Calculated properties

C$_{11}$H$_{15}$BINO$_{4}$ (No. 4) by r²SCAN+rVV10 => Bader partial charge averaged over C sites 0.11 e, Bader partial charge averaged over H sites 0.20 e, Bader partial charge averaged over B sites 2.31 e, Bader partial charge averaged over O sites -1.37 e, Bader partial charge averaged over N sites -1.09 e, Bader partial charge averaged over I sites 0.09 e